Simulation summary

CMo4N5NbW (space group Pm, No. 6) | PET-MAD-S 1.6 (machine-learned potential) | mean atomic volume: 10.3 Å³ per atom
CaOCl, neutral Cl vacancy in a sheet, 24-atom cell, from the pure elements | DFT (LDA) (remark: doubtful: it includes the strain energy of another functional's geometry) | E_form: 2.92 eV
La5RuSe4 (lanthanum ruthenium selenide) (space group I4/m, No. 87) | PET-OMAD-S (machine-learned potential) | bulk modulus B: 66 GPa
V3B2 (vanadium boride) (space group P4/mbm, No. 127), nickel substituting for vanadium (Ni_V) (12-fold site), 8.33% Ni | DFT (LDA) | mean density of states in a window of roughly ±0.4 eV centred on E_F: 0.520 states/eV per atom
Fe-Pt-Ni compound FePtNi6 (space group P-6m2, No. 187) | DFT-PBEsol | theoretical electronic band gap: 0.00 eV
Ba2O6SbTb (space group Fm-3m, No. 225) | r2SCANh | theoretical occupied-unoccupied gap: 3.523 eV | largest atomic spin magnetic moment: 5.891 μB
dihafnium silicide, (100)-oriented film, about 10 Å thick, with Nb for the outermost Hf | WC | mean density of states in a window of roughly ±0.2 eV centred on E_F: 0.956 states/eV per atom
LiCaGaN2 (lithium calcium gallium nitride) (space group P21/c, No. 14), (010) surface plane, 13.8 Å film | hybrid DFT (HSE06) | surface energy γ: 1.40 J/m^2